DFT results

We ran r2SCAN ΔSCF on r2SCAN+rVV10 geometries on a surface Hf atom (bonded to 6 O, and to Cl of the adsorbate; 3.2 Å below the adsorbate-free surface's top heavy atom) beside reacted SiMeCl3 (split into CH3Cl2Si (on O) and Cl (on Hf)) on a-HfO2 (6.7 OH/nm²) (at a coverage of 0.84/nm²) (remark: its lab check passed, but had no case like this; one small patch, and a learned potential made the glass; its calibration, in a metal, may not carry over; other products may be lower; less sure for a transition metal in a compound) and found that its E_B(Hf 4f7/2) (adsorbate-free surface E_vac = 0, calibrated to one experimental line) is 20.81 eV.